First-principles data

r²SCAN+rVV10 predicts that a-Ge–Sb–Te (23 at.% Ge, 42 at.% Sb and 35 at.% Te) (remark: a learned potential made the glass) has a harmonic heat capacity (500 K) of 0.219 J/(g K) and a harmonic heat capacity (600 K) of 0.220 J/(g K).